{"formula": "Nb4O5", "sg": "P42/nmc", "xc": "r2SCAN+rVV10//rev-vdW-DF2", "remark": "not checked against measurements; open d shells are described poorly without a U", "ΔEf [eV atom⁻¹]": -2.46}
{"formula": "tungsten hemicarbide", "sg": "P-31m", "xc": "optB86b-vdW on r2SCAN geometries", "ΔEf (against diamond) [eV atom⁻¹]": -0.07}